Calculated properties

D022 VNi₃ / r2SCAN / resistivity ρ at 300 K: 14.0 μΩ cm
cubic Au₄Al (P2₁3) / r2SCAN / resistivity ρ at 300 K: 49.0 μΩ cm [measured: Au4Al (cubic, P4132): resistivity = 37.5 μΩ cm]
Heusler Rh₂CuSn / PBEsol + SOC / resistivity ρ at 300 K: 5.1 μΩ cm
half-Heusler MgCuSn / r2SCAN / resistivity ρ at 300 K: 5.8 μΩ cm
tetragonal CoGaGe (P4/nmm) / PBEsol / resistivity ρ at 300 K: 23.0 μΩ cm
hexagonal Mg₃Ir (P6₃cm) / r2SCAN / resistivity ρ at 300 K: 13.0 μΩ cm
Nb3S2 (I4/mmm) / r2SCAN / resistivity ρ at 300 K: 32.0 μΩ cm
hexagonal YZnSn (P6₃/mmc) / r2SCAN / resistivity ρ at 300 K: 32.0 μΩ cm